Simulation summary

* bare, unpassivated (001) surface of the monoclinic polymorph of HfO₂, Ru atom (bonded to 7 C, and to O of the surface) of intact adsorbed Ru(EtCp)2, coverage 0.95 per nm²: HSE06 ΔSCF on r2SCAN+rVV10 geometries (remark: not checked against measurements; the surface is metastable, as it has a lower form; partly dissociated, with a bond stretched by over 18%; a bond of the surface opens; less sure for a transition metal in a compound) core-level Ru 3d5/2 binding-energy shift (relative to Ru bonded to 10 C in gaseous Ru(EtCp)2) 0.57 eV